Ba3Ta2O3S4 [#173] by BEEF-vdW → cell volume per atom 24.0 Å³/atom
ordered Mg0.5Hg0.5Te [#31], +1.5% uniaxial strain parallel to [010] by rSCAN → hole effective mass (harmonic mean over directions) 0.233 m₀, ΔE vs. the undeformed cell 0.896 meV/atom, σ (uniaxial, tension positive) 0.553 GPa